kesterite CZTSe, element: Cu | r2SCAN, initial state alone | mean initial-state Cu 2p3/2 core-level binding energy 931.39 eV | site-to-site spread (max − min) of Cu 2p3/2 binding energies in the initial-state approximation 0.01 eV